Calculated properties

Q: What does r²SCAN give for CeNiNpS4 [P21/m]?
A: The formation energy is -1.72 eV per atom.

Q: What does r²SCAN give for CaSO4 (calcium sulphate) [I41/amd]?
A: The quadrupole coupling size (S) is 0.012 MHz, the highest NQR line (S) is 0.006 MHz, the field gradient Vzz (O) is 13.9 ×10²¹ V/m², the field gradient's asymmetry (O) is 0.04, the quadrupole coupling size (O) is 8.60 MHz and the highest NQR line (O) is 2.58 MHz.

Task: estimate the r²SCAN result for Ag2CO3 [P21/m].
Answer: bulk modulus 65 GPa

Task: estimate the r²SCAN result for Y2Ag5Zn12 [R-3m].
Answer: volume 16.6 Å³ per atom